First-principles data

Crystal  Symmetry  System  Theory  Relative energy of the fluorite form by the RPA [meV per atom]  Absolute RPA energy difference from the fluorite form [meV per atom]
rutile CrO2  -  -  the RPA on a second structure type (on r2SCAN's orbitals)  218  218
CdF2  P42/mnm  type: fluorite  the RPA on a second structure type (on r2SCAN's orbitals)  -38  38